crystal  case  theory  remark  initial-state O 1s core-level binding energy shift relative to the O average in the defect-free film [eV]  initial-state O 1s core-level shift (CLS) from the same atom's binding energy in the pristine structure [eV]
amorphous InGaZnO4  O atom (bonded to 3 Ga; 3.64 Å from the defect) at interstitial H (charge +1; as a hydroxyl; nearest metals Zn at 2.5 Å, Ga at 2.5 Å, In at 2.6 Å, In at 3.4 Å and In at 3.4 Å)  r2SCAN  not checked against measurements; a learned potential made the glass; without the cell's charged background, about 0.2 eV higher per unit of positive charge; with the core hole its sign may differ  0.72  -0.01